{"compound": "Hf5 Hg4 N4", "space_group": "P-3m1", "method": "DFT-r2SCAN", "calculated electronic band gap [eV]": 0.00}